First-principles data

- an interstitial O2 molecule in amorphous Ga-Zn oxide (Ga:Zn = 2:1), charge -1, as a superoxide ion, with O bonded to no metal, and O bonded to Zn at 2.02 Å, Zn at 2.10 Å: r²SCAN (remark: a learned potential made the glass) O–O bond distance 1.326 Å, harmonic frequency of the defect's highest localized mode with the host clamped 1179 cm-1, avg. Bader charge per atom of that O -0.41 e
- peroxide center from intrinsic hole trapping (q = +2) in low-density amorphous InGaZnO₄ at 4.75 g/cc, charge +2, as a peroxide ion, with O bonded to Zn at 1.99 Å, Zn at 2.04 Å, and O bonded to Zn at 2.07 Å, In at 2.13 Å: r²SCAN (remark: a learned potential made the glass; the holes would rather be in the valence band) O–O bond distance 1.485 Å, harmonic frequency of the defect's highest localized mode with the host clamped 857 cm-1, avg. Bader charge per atom of that O -0.68 e
- an interstitial O2 molecule in amorphous In2O3, charge -2, as a peroxide ion, with O bonded to In at 2.27 Å, In at 2.33 Å, In at 2.49 Å, and O bonded to In at 2.21 Å, In at 2.22 Å: r²SCAN (remark: a learned potential made the glass) O–O bond distance 1.528 Å, harmonic frequency of the defect's highest localized mode with the host clamped 799 cm-1, avg. Bader charge per atom of that O -0.76 e
- interstitial O₂ in amorphous In-Ga-O (In:Ga = 2:1), charge 0, as a triplet O2 molecule, with O bonded to In at 2.60 Å, and O bonded to In at 2.54 Å: r²SCAN (remark: a learned potential made the glass) O–O bond distance 1.210 Å, harmonic frequency of the defect's highest localized mode with the host clamped 1522 cm-1, avg. Bader charge per atom of that O -0.07 e
- peroxide defect formed by hole self-trapping (charge state +2) in amorphous In-Ga-Zn-O (In:Ga:Zn = 4:1:1), charge +2, as a peroxide ion, with O bonded to In at 2.17 Å, In at 2.29 Å, In at 2.37 Å, and O bonded to Zn at 1.99 Å, In at 2.18 Å: r²SCAN (remark: a learned potential made the glass) O–O bond distance 1.519 Å, harmonic frequency of the defect's highest localized mode with the host clamped 807 cm-1, avg. Bader charge per atom of that O -0.70 e
- interstitial O₂ in amorphous In-Ga-O (In:Ga = 1:2), charge 0, as a triplet O2 molecule, with O bonded to In at 2.48 Å, and O bonded to no metal: r²SCAN (remark: a learned potential made the glass) O–O bond distance 1.228 Å, harmonic frequency of the defect's highest localized mode with the host clamped 1427 cm-1, avg. Bader charge per atom of that O -0.10 e
- an interstitial O2 molecule in amorphous In-Zn oxide (In:Zn = 2:1), charge 0, as a triplet O2 molecule, with O bonded to Zn at 2.33 Å, and O bonded to Zn at 2.35 Å: r²SCAN (remark: a learned potential made the glass) O–O bond distance 1.222 Å, harmonic frequency of the defect's highest localized mode with the host clamped 1438 cm-1, avg. Bader charge per atom of that O -0.11 e
- self-trapped holes (peroxide, charge state +2) in amorphous Ga-Zn-O (Ga:Zn = 1:5), charge +2, as a peroxide ion, with O bonded to Zn at 2.01 Å, Zn at 2.07 Å, Zn at 2.33 Å, and O bonded to Ga at 1.90 Å: r²SCAN (remark: a learned potential made the glass; the holes would rather be in the valence band) O–O bond distance 1.518 Å, harmonic frequency of the defect's highest localized mode with the host clamped 767 cm-1, avg. Bader charge per atom of that O -0.70 e
- an interstitial O2 molecule in amorphous In-Ga-Zn oxide (In:Ga:Zn = 1:3:6), charge 0, as a triplet O2 molecule, with O bonded to Zn at 2.43 Å, and O bonded to no metal: r²SCAN (remark: a learned potential made the glass) O–O bond distance 1.216 Å, harmonic frequency of the defect's highest localized mode with the host clamped 1479 cm-1, avg. Bader charge per atom of that O -0.08 e
- interstitial O in amorphous In-Ga-Zn oxide (In:Ga:Zn = 1:4:1), charge 0, as a peroxide ion, with O bonded to In at 2.19 Å, In at 2.19 Å, and O bonded to Ga at 1.87 Å, In at 2.27 Å: r²SCAN (remark: a learned potential made the glass) O–O bond distance 1.465 Å, harmonic frequency of the defect's highest localized mode with the host clamped 901 cm-1, avg. Bader charge per atom of that O -0.70 e
- O_i in amorphous Ga₂O₃, charge 0, as a peroxide ion, with O bonded to Ga at 2.14 Å, Ga at 2.16 Å, and O bonded to Ga at 1.84 Å: r²SCAN (remark: a learned potential made the glass) O–O bond distance 1.473 Å, harmonic frequency of the defect's highest localized mode with the host clamped 904 cm-1, avg. Bader charge per atom of that O -0.71 e
- an interstitial O2 molecule in amorphous In-Ga-Zn oxide (In:Ga:Zn = 5:1:3), charge -1, as a superoxide ion, with O bonded to Zn at 2.15 Å, In at 2.43 Å, and O bonded to In at 2.50 Å: r²SCAN (remark: a learned potential made the glass) O–O bond distance 1.322 Å, harmonic frequency of the defect's highest localized mode with the host clamped 1184 cm-1, avg. Bader charge per atom of that O -0.40 e
- interstitial O₂ in amorphous In-Ga-O (In:Ga = 3:1), charge 0, as a triplet O2 molecule, with O bonded to In at 2.64 Å, and O bonded to In at 2.51 Å, In at 2.51 Å: r²SCAN (remark: a learned potential made the glass) O–O bond distance 1.227 Å, harmonic frequency of the defect's highest localized mode with the host clamped 1396 cm-1, avg. Bader charge per atom of that O -0.14 e